Calculated properties

amorphous InGaZnO4 of low density (4.75 g/cm³), O atom (bonded to 3 In and 1 Zn; 3.90 Å from the defect) at an O vacancy (charge +2; the missing O was bonded to 3 In; nearest metals In at 2.3 Å, In at 2.5 Å, In at 2.7 Å, Ga at 3.2 Å and Ga at 3.6 Å)
functional: r2SCAN
remark: not checked against measurements; a learned potential made the glass; without the cell's charged background, about 0.2 eV higher per unit of positive charge; with the core hole its sign may differ
O 1s binding energy shift in the initial-state approximation, relative to the O mean in the pristine film: 0.19 eV
initial-state O 1s core-level shift (CLS) from the same atom's binding energy in the pristine structure: -0.02 eV